First-principles data

r²SCAN+rVV10 gives the reaction WF6 → WF5* + F* at a full inhibitor layer of bis(dimethylamino)dimethylsilane (bound by SiMe2(NMe2)2 + H* → SiC4H12N* + C2H7N; 2.1 per nm²), less one molecule per cell, on amorphous SiO₂ surface bearing 4.1 OH groups per nm² (simulation cell cross-section 1.45 nm²) (remark: not checked against measurements; a product has no bond to the surface, and might desorb; one patch of a glass that a learned potential made; the reference layer relaxed to a lower form; the slab has a lower form) a final-state energy with products adsorbed, relative to reactants at infinite separation of -0.84 eV. DD-PBE0 on r²SCAN+rVV10 geometries predicts that Ca-substituted perovskite BaTiO₃ (1 Ca on Ba sites per 8 formula units) (space group R3m, zero stress) (remark: not checked against measurements; functionals give different space groups) has a computed E_g of 3.83 eV.